Calculated properties

α-cristobalite SiO2(101) with a single-silanol density of 4.9 nm⁻², reaction O-AlH2(NEtMe2)* + NH3 → O-AlH(NH2)(NEtMe2)* + H2 (co-reactant's ligand exchange; following O-H* + AlH3(NEtMe2) → O-AlH2(NEtMe2)* + H2; the grafted Al is bonded to one O of the surface), 1.63 nm² cell by rev-vdW-DF2//r²SCAN+rVV10 (remark: r2SCAN+rVV10 missed its lab check on barriers; a lower path may exist) => ΔE‡ relative to the adsorbed reactants 0.58 eV, ΔE_TS (vs. separated reactants) -0.14 eV, back-reaction barrier from the surface-bound products 0.81 eV